{"formula": "Sn3SbO4F3", "sg": "R3, rhombohedral", "xc": "r²SCAN", "lowest optical phonon at the zone centre (negative if imaginary) [cm⁻¹]": 57.66, "mean electronic relative permittivity": 4.052, "long-wavelength refractive index (mean over directions)": 2.013, "birefringence (extraordinary less ordinary index)": 0.159}
{"formula": "GaAl4N5", "sg": "Immm", "case": "-3% uniaxial strain along [010]", "xc": "PBEsol", "lowest optical phonon at the zone centre (negative if imaginary) [cm⁻¹]": 151.9, "mean lattice thermal conductivity at 300 K [W/(m K)]": 29.45, "mean lattice thermal conductivity at 300 K with a single isotope of each element [W/(m K)]": 29.64}
{"formula": "CaPb2Br5Cl", "sg": "Cm", "xc": "r²SCAN", "lowest optical phonon at the zone centre (negative if imaginary) [cm⁻¹]": 28.01, "mean electronic relative permittivity": 3.907, "long-wavelength refractive index (mean over directions)": 1.977}
{"formula": "NbTe", "sg": "P63/mmc, hexagonal", "xc": "r²SCAN", "lowest optical phonon at the zone centre (negative if imaginary) [cm⁻¹]": 122.0}